{"compound": "N2O(ads) → N2(ads) + O(ads) on acetylacetonate-covered Rh(111) (1.9 ligands/nm²)", "system": "1.57 nm² cell, acac: acetylacetonate", "method": "r²SCAN+rVV10//rev-vdW-DF2", "remark": "the same calculation in rev-vdW-DF2 missed its lab check on clean surfaces' barriers; the slab's lower magnetic state isn't used; the clean surface's cell may differ in width", "transition-state destabilisation relative to the clean surface, both energies referenced to the gas (positive = less stable) [eV]": -0.15}
{"compound": "reaction Ru(CH2CHCH2)2(cod)* → Ru(CH2CHCH2)2* + cod* on Ru(0001) precovered with 1.9 CH2CHCH2 per nm²", "system": "1.59 nm² cell, cod: 1,5-cyclooctadiene", "method": "optB88-vdW//rev-vdW-DF2", "remark": "the same calculation in rev-vdW-DF2 missed its lab check on clean surfaces' barriers; DFT didn't follow the whole path; the saddle is mainly another motion than the bond's breaking; the clean surface's value is doubtful", "transition-state destabilisation relative to the clean surface, both energies referenced to the gas (positive = less stable) [eV]": 0.64}
{"compound": "reaction IrCp(CO)2* + O* → Ir(cyclo[CCHCHCHCH])(CO)2* + OH* on Ir(111) precovered with 5.0 O per nm²", "system": "A = 1.61 nm²", "method": "rev-vdW-DF2", "remark": "this method missed its lab check on clean surfaces' barriers; the clean surface's cell may differ in width", "transition-state destabilisation relative to the clean surface, both energies referenced to the gas (positive = less stable) [eV]": 0.82}
{"compound": "reaction Ni(CH2CHCH2)(Cp)* → Ni(Cp)* + CH2CHCH2* on Ni/Si-terminated NiSi(111) precovered with 3.5 CH3 per nm²", "system": "A = 1.16 nm²", "method": "optB88-vdW//rev-vdW-DF2", "remark": "the same calculation in rev-vdW-DF2 missed its lab check on clean surfaces' barriers; the layer rearranges into a higher form than its reference, and a lower one may exist; DFT didn't follow the whole path; it binds differently on the clean surface", "transition-state destabilisation relative to the clean surface, both energies referenced to the gas (positive = less stable) [eV]": 0.67}